First-principles data

* gas-phase dissociative electron attachment e⁻ + InH(NMe3) → In(NMe3)⁻ + H: B2GP-PLYP-D3(BJ)//ωB97X-D3(BJ) (remark: not checked against measurements) thermodynamic threshold (T = 0 K) 2.53 eV
* gas-phase electron-impact dissociative ionization GeN + e⁻ → N⁺ + Ge + 2e⁻, parent molecule: germanium mononitride: ωB97M-V//ωB97X-D3(BJ) (remark: not checked against measurements; an atom's spin-orbit lowering may be too small) thermodynamic threshold (T = 0 K) 17.99 eV
* NO(g) + e⁻ → N(g) + O⁻(g): ωB97M-V//ωB97X-D3(BJ) (remark: not checked against measurements) thermodynamic threshold (T = 0 K) 5.09 eV
* gas-phase dissociative electron attachment e⁻ + Sn(CH2SiMe3)Cl3 → SnCl3⁻ + CH2SiMe3: B2GP-PLYP-D3(BJ)//ωB97X-D3(BJ) (remark: not checked against measurements) thermodynamic threshold (T = 0 K) -1.09 eV
* dissociative (e,2e) reaction of gas-phase HfF₃(NH₂) leading to neutral HfF₂(NH₂) and the F⁺ ion: ωB97M-V//ωB97X-D3(BJ) (remark: not checked against measurements) thermodynamic threshold (T = 0 K) 24.36 eV
* dissociative (e,2e) reaction of gas-phase SiF₃I leading to neutral SiF₂I and the F⁺ ion: B2GP-PLYP-D3(BJ)//ωB97X-D3(BJ) (remark: not checked against measurements) thermodynamic threshold (T = 0 K) 24.03 eV
* the gas-phase dissociative electron attachment e⁻ + AlMe2(GeH3) → AlMe2⁻ + GeH3: CCSD(T)//ωB97X-D3(BJ) (remark: not checked against measurements) thermodynamic threshold (T = 0 K) 2.04 eV
* dissociative (e,2e) reaction of gas-phase BF₂Cl leading to neutral BFCl and the F⁺ ion: PBE0-D3(BJ)//ωB97X-D3(BJ) (remark: not checked against measurements) thermodynamic threshold (T = 0 K) 24.47 eV
* the gas-phase dissociative electron attachment e⁻ + POBr2 → PBr2 + O⁻: CCSD(T)//ωB97X-D3(BJ) (remark: not checked against measurements) thermodynamic threshold (T = 0 K) 3.41 eV
* dissociative electron attachment to gas-phase SbCl₂(NCO) forming NCO⁻ and SbCl₂: B2GP-PLYP-D3(BJ)//ωB97X-D3(BJ) (remark: not checked against measurements) thermodynamic threshold (T = 0 K) -0.13 eV
* dissociative (e,2e) reaction of gas-phase AlCl₃(PH₃) leading to neutral AlCl₂(PH₃) and the Cl⁺ ion: PBE0-D3(BJ)//ωB97X-D3(BJ) (remark: not checked against measurements) thermodynamic threshold (T = 0 K) 18.03 eV
* gas-phase ion-pair formation e⁻ + GeH(OMe)2 → Ge(OMe)2⁺ (rearranged) + H⁻ + e⁻: B2GP-PLYP-D3(BJ)//ωB97X-D3(BJ) (remark: not checked against measurements) thermodynamic threshold (T = 0 K) 9.42 eV